Calculated properties

Crystal  Symmetry  Theory  Result
Ga2AlPAs2  #119  HSE06@PBE  theoretical smallest direct gap 2.143 eV
SnGe2Te3  #8  PBE  mean atomic volume 29.7 Å^3/atom